MACE-MPA-0 (machine-learned potential) run on Fe3Co2Mn in P-3m1, trigonal finished: frequency of the lowest Γ-point optical mode (negative values denote imaginary frequencies) = 142.2 cm-1
optB88-vdW run on TaWSSe3 in P3m1, trigonal finished: cell volume per atom = 21 Å³/atom